{"formula": "gaseous TaBr2", "case": "name: tantalum dibromide", "xc": "binary-encounter-Bethe (BEB) theory on Hartree-Fock orbitals with an ωB97M-V threshold", "remark": "not checked against measurements; a ground state's spin is unsure", "kiz (Maxwellian, Te = 2 eV) [m³/s]": 7.3e-16, "kiz (Maxwellian, Te = 3 eV) [m³/s]": 4.8e-15, "kiz (Maxwellian, Te = 5 eV) [m³/s]": 2.6e-14}
{"formula": "wurtzite GaN", "sg": "P6₃mc", "case": "B at the Ga position complexed with S at the N position, charge +1, Cs symmetry, local vibrational mode: the 8th highest of 8, mostly of atoms other than the defect's B, in a phonon gap", "xc": "r2SCAN meta-GGA", "remark": "its lab check passed, but had no case like this", "isotopic shift of the harmonic frequency on replacing ³²S with ³⁴S at one site 2.09 Å from the B atom of the defect [1/cm]": -8.4}
{"formula": "protolytic elimination of CH₄ from Al(CH₃)₂Cl + CH₃SH to form Al(CH₃S)(CH₃)Cl in the gas phase", "xc": "PBE0-D3(BJ)//ωB97X-D3(BJ)", "enthalpy change from reactants to products at 298 K [kJ/mol]": -106.6}
{"formula": "Al₃InP₄", "sg": "P4̄3m", "case": "Hf at the In position, an ordered alloy", "xc": "DD-RSH-CAM", "remark": "this method missed its lab check on levels", "zero-phonon line energy E_ZPL for capture of a hole by the defect with charge 0 [eV]": 2.08, "reorganization energy for hole capture by the q = 0 defect [eV]": 0.13, "emission peak energy for radiative hole capture in charge state 0 [eV]": 1.95, "PL FWHM (300 K, hole capture, initial charge 0) [eV]": 0.19}
{"formula": "wurtzite AlN", "sg": "P6₃mc", "case": "Ge at the Al position complexed with H in an interstitial position, charge -1, spin 1/2, about Cs symmetry", "xc": "HSE06 hybrid DFT", "remark": "this charge is never the stable one", "sum of Al atomic spin populations [electrons]": 0.10, "sum of Ge atomic spin populations [electrons]": 0.30, "sum of H atomic spin populations [electrons]": 0.01, "sum of N atomic spin populations [electrons]": 0.59}
{"formula": "the reaction HfBr4(g) + 3 SiH3N(CH3)2(g) → HfSi(s) + 3 HN(CH3)2(g) + 2 SiBr2(g) + 3 H2(g)", "xc": "optB88-vdW//rev-vdW-DF2", "remark": "this method missed its lab check, putting depositions too far uphill", "reaction energy without zero-point or thermal corrections [eV]": 4.53, "ΔG_rxn (200 °C, each gas at 1 bar) [eV]": 2.14, "ΔG_rxn (300 °C, each gas at 1 bar) [eV]": 1.64, "ΔG_rxn (400 °C, each gas at 1 bar) [eV]": 1.15}
{"formula": "gas-phase dissociation Ni(OH)(hfac) → Ni(hfac) + OH", "case": "hfac: hexafluoroacetylacetonato", "xc": "r²SCAN-D4//ωB97X-D3(BJ)", "remark": "not checked against measurements", "D_0 [eV]": 3.54}
{"formula": "N diffusion along the coincidence interface of Cu(111) with N-terminated wurtzite AlN(000-1)", "case": "matched at 13:9 surface cells, rotated by 13.9°, AlN strained by -2.2% and -2.2%", "xc": "r2SCAN meta-GGA", "remark": "this method missed its lab check; an idealized interface; the cell's two interfaces act on each other across the thin layer", "Q ∥ [1̄01] (incl. any defect formation) [eV]": 0.54, "Q ∥ [12̄1] (incl. any defect formation) [eV]": 0.54, "minimum activation energy over directions, referenced to bulk diffusion [eV]": -0.54, "Ea,gb(min) − Ea,bulk + ΔE_seg [eV]": -1.09}
{"formula": "amorphous In-Ga oxide (In:Ga = 3:1)", "case": "O atom (neighbours Ga at 1.85 Å (which has 4 O), Ga at 1.94 Å (5 O), In at 2.09 Å (5 O); 2.83 Å from the defect) at an O vacancy holding one H (charge +1; as H on metal; the missing O was bonded to 3 In; nearest metals In at 2.2 Å, In at 2.5 Å, In at 2.6 Å, In at 2.8 Å and Ga at 3.0 Å)", "xc": "HSE06 ΔSCF on r²SCAN geometries", "remark": "not checked against measurements; a learned potential made the glass; without the cell's charged background, about 0.2 eV higher per unit of positive charge", "core-electron binding energy shift ΔCEBE of O 1s from the O mean in the defect-free film [eV]": 0.53}
{"formula": "monoclinic O₂Zr", "case": "Sc at the Zr position complexed with Ta at the Zr position, charge -1, spin 1/2, about C1 symmetry, nucleus: Zr with 7 O at 2.05 to 2.28 Å, 3.45 Å from the atom with the most spin", "xc": "HSE06 hybrid DFT", "spin-up minus spin-down electron count in the atom's Voronoi cell [electrons]": 0.012, "local s-channel spin population (PAW-sphere projection) [electrons]": 0.003, "atomic d spin population ρd (PAW sphere) [electrons]": 0.009}
{"formula": "cubic La₂O₃", "case": "P in an interstitial position", "xc": "HSE06 hybrid DFT", "r_min(P–O), charge state q = +5 [angstrom]": 1.54, "r_min(P–O), charge state q = +3 [angstrom]": 1.61, "r_min(P–O), charge state q = +1 [angstrom]": 1.67, "r_min(P–O), charge state q = -1 [angstrom]": 1.76, "r_min(P–La), charge state q = -3 [angstrom]": 2.65}
{"formula": "amorphous Si₃N₄ surface terminated with 4.3 NH₂ and 4.3 NH per nm²", "case": "etch step (*N)3Si(NH2) + HF(g) + H2O(g) → (*N)2SiF(NH2) + *NH + H2O(g) (HF breaking the Si-N back bond, with H2O as the proton's relay), at the Si that starts bonded to N at 1.72, N at 1.75, N at 1.77 and N at 1.77 Å, whose 1.77 Å bond breaks, 1.16 nm² cell", "xc": "r²SCAN+rVV10", "remark": "this method missed its lab check on barriers; a higher saddle may lie on the way; a lower path may exist; its edge-sharing tetrahedra may be unusually reactive; one patch of a glass that a learned potential made; one site of one small amorphous model; the product has a lower form; the surface is metastable, as it has a lower form", "reverse activation barrier with respect to the adsorbed final state [eV]": 1.97}
{"formula": "first saddle point along the Mo–O bond-breaking path for MoO₂(OH)-OMoO₂OH (MoO₃ cluster model) + F⁻ in water", "case": "4 further explicit waters, etchant at 1 mol/L, a path on which the metal first binds the new group; at this point: Mo-F forms and H transfer", "xc": "ωB97M-V/SMD//B3LYP-D4", "Mo-O Wiberg bond order (bond to the leaving group)": 0.81, "IAO-derived charge of the molybdenum center [e]": 1.92, "intrinsic atomic orbital (IAO) charge of the departing oxygen [e]": -0.83, "Wiberg bond index (WBI) for the incipient Mo–F bond": 0.05}
{"formula": "a bilayer of PtSSe (S-Pt-Se from the bottom) on PtSe2 midway between AbC AcB and AbC BaC stacking", "case": "sites lettered from the bottom, anions in capitals, strained to a common lattice", "xc": "DFT-LDA", "remark": "not checked against measurements", "total energy relative to the AbC AcB stacking [meV per unit cell]": 26.63, "vdW gap d_vdW (atomic plane to atomic plane) [angstrom]": 2.731, "electrostatic potential of the top vacuum region relative to the bottom one [mV]": 434.3}
{"formula": "ZnO (wurtzite), Li content 4.17% and Sc content 4.17% of cation sites", "case": "stress-free, one quasi-random Zn44Li2Sc2O48 cell, uniform polarization reversal through the layered hexagonal structure", "xc": "r2SCAN meta-GGA", "remark": "the same calculation in r2SCAN+rVV10 missed its lab check; real films switch at far lower fields", "intrinsic coercive field for forward switching, from the steepest slope of the energy path [MV/cm]": 14.8, "intrinsic coercive field from the maximum slope of the switching path, backward [MV/cm]": 14.2}
{"formula": "reaction Ti(NH2)Cp2* → Ti(NH2)(Cp)* + (Cp)* on N/Ti-terminated TiN(100)", "xc": "RPBE//rev-vdW-DF2", "activation energy (Ea) relative to the adsorbed reactant state [eV]": 0.04}